Calculated properties

| formula | system | method | remark | infrared intensity I⊥ (per cell, field perpendicular to the surface plane) [km/mol] |
|---|---|---|---|---|
| hydroxylated (101) face of α-cristobalite SiO₂ with 4.9 OH nm⁻² present as single silanols | band of the umbrella of CH3 bonded to N (one mode per cell) at the reacting site after the step O-HfCl3* + MeNH2 → O-HfCl2(NHMe)* + HCl (earlier: HfCl4 binds at O-H and loses Cl as HCl), cell covering 1.6 square nanometres | rev-vdW-DF2 | not checked against measurements; the product may have lower forms | 0.1 |